MGGAC run on tetragonal PdAuIn2 (P4/mmm), lattice parameters set to PdNiIn2 values finished: electronic density of states near the Fermi level (within about 0.2 eV) = 0.219 states/eV per atom, mean Fermi velocity ⟨vF⟩ = 12.46 10⁵ m/s
r²SCAN run on WMoIrPt (Pmmm) finished: electronic density of states near the Fermi level (within about 0.2 eV) = 0.546 states/eV per atom, mean Fermi velocity ⟨vF⟩ = 5.183 10⁵ m/s, GH = 187.3 GPa, Young's modulus (Voigt–Reuss–Hill average) = 472.4 GPa, Voigt-Reuss-Hill Poisson ratio ν_VRH = 0.261, polycrystalline longitudinal sound velocity = 5.611 km/s